{"compound": "LiGa2PSe2", "space_group": "I-4m2, no. 119", "method": "r2SCAN", "D_calc [g/cm^3]": 4.196, "average distance from each atom to its closest neighbor [angstrom]": 2.410, "unit cell dimension a [angstrom]": 3.893, "lattice parameter c [angstrom]": 17.51, "average distance from the Li site to its 4 nearest neighbors [angstrom]": 2.510}
{"compound": "CuSiP2", "space_group": "I-42d", "method": "r2SCAN", "D_calc [g/cm^3]": 3.605, "average distance from each atom to its closest neighbor [angstrom]": 2.256, "unit cell dimension a [angstrom]": 5.258, "lattice parameter c [angstrom]": 10.24, "average distance from the Cu site to its 4 nearest neighbors [angstrom]": 2.255}
{"compound": "PtSn intermetallic", "space_group": "Pm-3m, no. 221", "method": "PBEsol", "D_calc [g/cm^3]": 14.14, "average distance from each atom to its closest neighbor [angstrom]": 2.882, "unit cell dimension a [angstrom]": 3.328, "shortest interatomic distance involving Pt [angstrom]": 2.882, "measured": "PtSn (niggliite, nickeline group, P63/mmc): density 13.18 g/cm³"}
{"compound": "yttrium osmium boride YOs3B2", "space_group": "P6/mmm, no. 191", "method": "r2SCAN", "D_calc [g/cm^3]": 14.16, "average distance from each atom to its closest neighbor [angstrom]": 2.335, "unit cell dimension a [angstrom]": 5.524, "lattice parameter c [angstrom]": 3.024, "average distance from the Os site to its 4 nearest neighbors [angstrom]": 2.197}